Simulation summary

r2SCAN run on orthorhombic YMn2GeC (Cmcm) finished: elastic shear modulus = 70 GPa, Young modulus = 169 GPa
r²SCAN+rVV10 run on half-Heusler LaPdBi, (100) face finished: surface energy σ = 1.01 J m⁻²